At the r2SCAN+rVV10 level, the Mg monomer at an A step (square microfacet) on Cu(111) shows a distance to the closest Cu atom at the foot of the step of 2.56 Å, a Bader charge at the step's foot of 1.32 e and a Hirshfeld spin moment, absolute value, at the step's foot of 0.00 μ_B.